Calculated properties

Within MACE-MPA-0 (machine-learned potential), monoclinic NaBiHf2O6 (C2/m, no. 12) is found to have a VRH shear modulus G of 32.18 GPa, a Hill Young's modulus EH of 82.93 GPa, a Poisson's ratio (Voigt–Reuss–Hill average) of 0.288, an isotropic aggregate VP of 4.093 km/s, an isotropic aggregate VS of 2.232 km/s and an elastic-constant Debye temperature TD of 284.9 K.
tetragonal B2CSe (I-42d, no. 122) (lattice fixed to that of B2CS) was studied in DFT-HSE06, where its average nearest-neighbor distance equals 1.705 Å and its average nearest-neighbor distance at the 4-coordinate Se site equals 1.997 Å.